First-principles data

compound, case, functional, remark, intermediate principal static relative permittivity, maximum static dielectric eigenvalue ε_max
neodymium-doped TiO₂ anatase (2 Nd in place of titanium and 1 vacant oxygen site in 16 formula units), "lowest arrangement found, stress-free, space group P1, the ideal anatase cell's axes a ≤ b, single domain at 0 K and fixed strain", r2SCAN+rVV10 with PBEsol's Born charges and ε∞, "this method missed its lab check; the anatase cell is partly reconstructed; functionals give different space groups; the cell is polar, so this may be a frozen ferroelectric's response", 40.1, 62.9